First-principles data

compound & system & method & remark & common logarithm of the equilibrium binding constant at 25 °C \\
\hline
ligand substitution [Cu(H$_2$O)$_6$]²⁺ + C$_2$H$_2$N$_3$⁻ ⇄ [Cu(C$_2$H$_2$N$_3$)(H$_2$O)$_5$]⁺ + H$_2$O in aqueous medium & ligand, in any protonation state: 1,2,4-triazole & r2SCAN-D4/SMD//B3LYP-D4 with no outer waters & the same calculation in ωB97M-V/SMD missed its lab check; the method's mean absolute error on like measurements is 8.8 log units & 14.6 \\